SiO2 (amorphous, OH coverage 4.1 nm⁻²), reaction O-H* + SiH2I2 → O-SiHI2* + H2 (first ligand exchange), calculated in a cell of 1.45 square nanometers by r2SCAN+rVV10 (remark: this method missed its lab check on barriers; a lower path may exist; one patch of a glass that a learned potential made) → reaction barrier with respect to the adsorbed initial state 1.29 eV, ΔE‡ relative to separated reactants 0.59 eV, reverse activation barrier E_a,r with respect to the adsorbed products 1.83 eV, overall barrier for reaction and desorption, taken as the largest uphill energy difference from any earlier to any later state 1.29 eV
non-crystalline In-Ga oxide of metal composition In:Ga = 1:5, O atom (bonded to 3 Ga at 1.84 to 2.24 Å), quenched structure 2, no defects by r2SCAN (remark: such values missed their lab check; a learned potential made the glass) → C_Q (e²qQ/h) of ¹⁷O 4.96 MHz, EFG asymmetry parameter η 0.20